Calculated properties

| Formula | Symmetry | System | Method | Result |
|---|---|---|---|---|
| GeSe1.5S0.5 | Fdd2 | random alloy | r2SCAN+rVV10 | heat of formation -0.31 eV atom⁻¹ |
| Ti3O5 (trititanium pentoxide) | C2/m | (001) surface, top layer O, then Ti | r2SCAN+U | theoretical Eg,surf 0.65 eV |
| BeTe | F-43m | Te migration by the vacancy mechanism, charge: -2, path: the easiest | HSE06 on a learned potential's paths | barrier height for migration 2.34 eV |
| PtN2S2 | C2/m | H in an interstitial position, under the most favorable growth conditions for the defect | r2SCAN+rVV10 with HSE06 band edges | defect formation energy at mid-gap 1.30 eV |
| Sr2IrSi3 | Fmmm | (111) surface, ending in 2 Si over 2 Sr | r²SCAN | vacuum work function 3.45 eV |
| ScIr3Si7 | R-3c | (0001) surface, top layer half a plane of Sc, then 3 Si | r²SCAN | change in distance of the outermost Sc atoms from the slab midplane on relaxation -0.42 Å |
| Sc3ZnO | Pm-3m | (111) surface, top layer O, then Sc3Zn and, on the other side, top layer Sc3Zn, then O | r²SCAN | surface energy γ̄ (mean of top and bottom surfaces) 1.57 J m⁻²; mean direction-averaged surface stress (tensile positive) 0.8 N/m |
| Ba3Sn5 | Cmcm | (001) surface, top layer half a plane of Sn, then 2 Ba and, on the other side, top layer half a plane of Sn, then BaSn3 | r²SCAN | surface energy γ̄ (mean of top and bottom surfaces) 0.60 J m⁻²; mean direction-averaged surface stress (tensile positive) 0.5 N/m |